Nb6TiZr2 (Fmmm), at a pressure of 9 GPa by HSEsol => mean atomic volume 17.4 Å3/atom
AgRu2W (Ama2) by r2SCAN+SOC => density of states within about 0.2 eV of the Fermi energy 0.772 states/eV per atom
ZrTi2TaGe2 (P4mm) by DFT-r2SCAN => formation energy -0.64 eV per atom
V3ZrP2 (I4mm) by HSE12s => lowest zone-center optical phonon frequency (negative if imaginary) 115.7 1/cm
PdIn2F6 (Fm-3m) by DFT-HSE06 => computed bandgap energy 1.71 eV
ordered MgSn0.5Ge0.5O3 (R3) by GW (G0W0 from HSE06) => computed bandgap energy 6.19 eV
Pd2LaCaAs2 (P-3m1) by DFT-r2SCAN => unit-cell parameter a 4.313 Å, c lattice constant 8.151 Å, density 6.851 g cm⁻³, mean nearest-neighbor separation 2.724 Å, smallest first-neighbour distance of arsenic 2.492 Å, d_max from As to its first coordination shell 2.492 Å
Ti (Pm-3n) by TM => magnetization M 0.65 Bohr magnetons per atom